ZrHf₂N (Pnna, No. 52) | r²SCAN | Hf 5d partial density of states at the Fermi level per eV per Hf atom 0.43 | Zr 4d partial density of states at the Fermi level per eV per Zr atom 0.51 | N 2p partial density of states at the Fermi level per eV per N atom 0.041